Calculated properties

Compound; Symmetry; Method; Result
monoclinic Ca2PF; P21/c; r²SCAN; magnetic moment 0.00 μB/atom
NaCuV2O6; C2/c; r²SCAN; "density 3.54 g/cm³; energy above competing phases -4 meV/atom; cohesive energy 5.35 eV/atom"